When ScGaAl2N4 (space group Cm) (-2% uniaxial strain along [001]) is calculated with DFT-PBEsol, the mean atomic volume is 11.5 A^3/atom. We ran DFT-PBEsol on PbHfO3 (lead hafnate) (space group Ima2) (remark: without LO-TO splitting) and found that its highest Γ-point phonon frequency is 758 cm⁻¹. When ZrNi2B2 (space group I4/mmm) is calculated with DFT-PBEsol, the bulk elastic modulus is 250 GPa. When LaTaN2Te (space group P4mm) is calculated with PET-OMat-S (machine-learned potential) (remark: without LO-TO splitting), the highest Γ-point phonon frequency is 548 cm⁻¹. We ran DFT-HSE06 on Ag4ZrTe3S (space group Cm) (remark: without LO-TO splitting) and found that its highest Γ-point phonon frequency is 360 cm⁻¹. We ran DFT-r2SCAN on TaMo2CN2 (space group Cm) and found that its mean atomic volume is 10.4 A^3/atom. We ran r²SCAN+D3(BJ) on IrSnSe4 (space group C2/m) (-1.6% biaxial strain in the (100) plane) and found that its unit-cell edge length a is 11.64 Å, its b lattice parameter is 3.654 Å, its c-axis lattice parameter is 6.541 Å, its density is 7.652 g/cm^3, its average nearest-neighbor distance is 2.509 Å and its minimum first-shell coordination distance d_min of Sn is 2.670 Å. When Sc2SnO5 (space group Cmc21) is calculated with TM (remark: doubtful: it includes the strain energy of another functional's geometry), the formation energy per atom is -2.84 eV/atom. When V2PdAsS4 (space group P-3m1) is calculated with DFT-r2SCAN, the DOS near EF (about ±0.2 eV) is 0.479 states/eV per atom. We ran PET-OMAD-S+D3(BJ) (machine-learned potential) on HP1-SiS2 (space group P21/c) (at 4 GPa) and found that its lowest ω_opt(Γ) (< 0 if imaginary) is 97.83 cm⁻¹. When AgBTe2 (space group C2/m) is calculated with DFT (LDA), the DOS near EF (about ±0.2 eV) is 0.289 states/eV per atom. We ran MACE-MPA-0 (machine-learned potential) on CaPdAl6 (space group P4/mmm) and found that its mean atomic volume is 19.5 A^3/atom.